When a threefold-coordinated C atom with one dangling bond and three Si neighbours, near the interface between SiO2 and the polar (0001) and (000-1) faces of 4H-SiC (model no. 3) (0.9 Å into the 4H-SiC from interface 2, the C face, (000-1), of 4H-SiC against SiO2) is calculated with HSE06 (remark: one site in one model; this method failed its lab check), the position of the 0/-1 charge transition level relative to the valence-band maximum of 4H-SiC is 1.82 eV.